First-principles data

Ru₄SiTa₂Zn (space group P4/mmm, #123); r2SCAN+rVV10; shear modulus 138 GPa; E-modulus 355 GPa
Al₆Ca₆Ga₆Hf₆La₆O₄₈SbSc (space group P1, #1); DFT (r2SCAN); shear modulus 70 GPa; E-modulus 180 GPa
O₄SeZr (space group Pnma, #62); DFT (r2SCAN); shear modulus 36 GPa; E-modulus 90 GPa
Ba₂Nd₇P₆ (space group R3̄m, #166); DFT (PBEsol); shear modulus 19 GPa; E-modulus 50 GPa
Hf₂O₁₆Ta₂ZnZr₃ (space group P1, #1); DFT (r2SCAN); shear modulus 104 GPa; E-modulus 268 GPa
AgB₃HfMg (space group R3̄m, #166); DFT (r2SCAN); shear modulus 103 GPa; E-modulus 249 GPa
Hf₆N₁₅Sc₈Zn (space group C2/m, #12); DFT (r2SCAN); shear modulus 172 GPa; E-modulus 415 GPa
FeHo₇Ni₈Sb₈ (space group F4̄3m, #216); DFT (r2SCAN); shear modulus 61 GPa; E-modulus 153 GPa